First-principles data

Calculations on lead on the tin site (next to 1 Ge and 3 Sn) in Sn₅Ge₂Si₅ (space group Pm) (1 of 10 replaced) with r2SCAN yield an electronic DOS in a window of about ±0.4 eV centered on the Fermi energy of 0.107 states/eV per atom.